Calculated properties

PBEsol on r2SCAN+rVV10 geometries run on unsupported 6-cation-layer HfO2 (001) slab cleaved from the monoclinic P21/c phase, 2 × 1 lateral supercell, no passivation, Ta_Hf ×1 and N_O ×1 per 53 Å² cell, dopants in the mid-slab layers (remark: not checked against measurements) finished: energy of solution with monoclinic TaON as reactant and monoclinic HfO2 as product = 0.541 eV per Ta, magnitude of the doping-induced change in the vacuum-level step = 0.20 eV